{"compound": "Rh(CH2CHCH2)3* → Rh(CH2CHCH2)2* + CH2CHCH2* on NH-precovered Rh(111) (5.7 NH/nm²)", "system": "in-plane cell area 1.57 nm²", "method": "optB88-vdW//rev-vdW-DF2", "remark": "the same calculation in rev-vdW-DF2 missed its lab check on clean surfaces' barriers; no saddle, and the path may rise further", "peak energy of the proposed reaction pathway with respect to the adsorbed reactant [eV]": 0.90}
{"compound": "gas-phase dissociative ionization e⁻ + GeH2(NCMe) → GeH(NCMe)⁺ + H + 2 e⁻", "system": "NCMe: acetonitrile", "method": "PBE0-D3(BJ)//ωB97X-D3(BJ)", "remark": "not checked against measurements", "minimum energy thermochemically required for the reaction at 0 K [eV]": 8.96}